Simulation summary

Formula, Symmetry, Theory, Cell length a [angstrom], Lattice constant c [angstrom], Theoretical density [g/cc], Mean nearest-neighbor separation [angstrom], Average nearest-neighbor distance around Mo (CN = 10) [angstrom]
MoGeSi, I4mm, DFT-PBEsol, 3.245, 8.010, 7.742, 2.618, 2.653